| compound | symmetry | functional | remark | energy of formation [eV/atom] | lab value |
|---|---|---|---|---|---|
| MoTiZrN3 | P312, No. 149 | SCAN | - | -1.28 | - |
| ordered Sn0.5Ge0.5 | Imm2, No. 44 | DFT-PBEsol | - | 0.03 | - |
| Cu2SrO4 | Pmna, No. 53 | DFT-PBEsol | - | -1.31 | - |
| OsTi3 | Immm, No. 71 | DFT-r2SCAN | - | -0.45 | - |
| AuNa2RbO2 | Pnnm, No. 58 | MACE-MPA-0 (machine-learned potential) | - | -1.17 | - |
| stibnite Sb2S3 | Pnma | PET-OMat-S+D3(BJ) (machine-learned potential) | - | -0.39 | formation enthalpy -141.8 kJ/mol (298 K) |
| InAuNi | Imma, No. 74 | DFT (LDA) | doubtful: it includes the strain energy of another functional's geometry | -0.01 | - |
| Bi2Li2O2SSe | P4mm, No. 99 | DFT-r2SCAN | doubtful: it includes the strain energy of another functional's geometry | -1.21 | - |